Within r2SCAN meta-GGA, Hf₂Ni₉Ga [No. 123] is found to have a states at Fermi level with spin-orbit coupling of 0.39 per eV per atom.

Zr6MnTe2 [P-62m] was studied in r2SCAN meta-GGA, where its states at Fermi level with spin-orbit coupling equals 0.59 per eV per atom.

Hf₁₀AgSb₅ [No. 97] was studied in r2SCAN meta-GGA, where its states at Fermi level with spin-orbit coupling equals 0.50 per eV per atom.

Within r2SCAN meta-GGA, Ca₅Au₄Zn [No. 123] is found to have a states at Fermi level with spin-orbit coupling of 0.59 per eV per atom.

Hf₂Ni₂Sn [No. 65] was studied in r2SCAN meta-GGA, where its states at Fermi level with spin-orbit coupling equals 0.49 per eV per atom.

HfCoB₄ [No. 65] was studied in r2SCAN meta-GGA, where its states at Fermi level with spin-orbit coupling equals 0.33 per eV per atom and its cohesive energy with spin-orbit coupling equals 6.51 eV/atom.

Within r²SCAN+U+rVV10, Tl₂MnBr₄Cl [No. 123] is found to have a states at Fermi level with spin-orbit coupling of 0.16 per eV per atom.

Ta₁₀Ga₆B [No. 162] was studied in r2SCAN meta-GGA, where its states at Fermi level with spin-orbit coupling equals 0.53 per eV per atom.

CuAu₁₂Zn₃ [No. 123] was studied in r2SCAN meta-GGA, where its states at Fermi level with spin-orbit coupling equals 0.33 per eV per atom.

Within r2SCAN meta-GGA, La₃Au₂Zn [No. 123] is found to have a states at Fermi level with spin-orbit coupling of 0.75 per eV per atom.

Au5Al2 [C2/c] was studied in r2SCAN meta-GGA, where its states at Fermi level with spin-orbit coupling equals 0.26 per eV per atom.

Hf₄NbRu₅ [No. 123] was studied in r2SCAN meta-GGA, where its states at Fermi level with spin-orbit coupling equals 0.41 per eV per atom and its cohesive energy with spin-orbit coupling equals 6.84 eV/atom.

Within r2SCAN meta-GGA, CaSn [I4/mmm] is found to have a states at Fermi level with spin-orbit coupling of 0.34 per eV per atom.

Within r2SCAN meta-GGA, HfCrAl₄ [No. 51] is found to have a states at Fermi level with spin-orbit coupling of 0.39 per eV per atom and a cohesive energy with spin-orbit coupling of 4.09 eV/atom.

Within r2SCAN meta-GGA, Mg8IrPt2 [C2/m] is found to have a states at Fermi level with spin-orbit coupling of 0.35 per eV per atom and a cohesive energy with spin-orbit coupling of 3.27 eV/atom.

Within r2SCAN meta-GGA, Sr₂Pt₄AgZn₃ [No. 115] is found to have a states at Fermi level with spin-orbit coupling of 0.21 per eV per atom.